Computed values

bare Cu(110), reaction Hf(NMe2)4 → C8H23HfN4* + H* (by C-H scission; Hf(NMe2)4 = tetrakis(dimethylamido)hafnium) at a full inhibitor layer of butanethiol (bound by BuSH → C4H9S* + ½ H2; 5.6 per nm²), 1.08 nm² cell, gas at 10 Pa by transition-state theory on rev-vdW-DF2//r2SCAN+rVV10 (remark: not checked against measurements; a surface atom is drawn up, over an unknown barrier; from a constrained structure, not a true saddle; the final products' energy is unknown; the inhibitors move aside, over an unknown barrier; with estimated vibrations) -> log₁₀ of the net reaction rate per surface site (s⁻¹) at 150 °C, side reactions ignored -43.6, log₁₀ of the net reaction rate per surface site (s⁻¹) at 250 °C, side reactions ignored -36.3, log₁₀ of the net reaction rate per surface site (s⁻¹) at 350 °C, side reactions ignored -31.3